[r2SCAN] low-density a-InGaZnO₄ (ρ = 5.24 g/cm³), O atom (bonded to 1 In and 2 Zn; 3.47 Å from the defect) at interstitial H (charge +1; as a hydroxyl; nearest metals Zn at 2.4 Å, In at 2.5 Å, In at 2.7 Å, In at 2.7 Å and Zn at 3.6 Å) (remark: not checked against measurements; a learned potential made the glass; without the cell's charged background, about 0.2 eV higher per unit of positive charge; with the core hole its sign may differ): initial-state O 1s binding-energy shift (relative to its element's mean in the defect-free film) = -0.65 eV, initial-state O 1s binding-energy shift (relative to the same atom without the defect) = 0.06 eV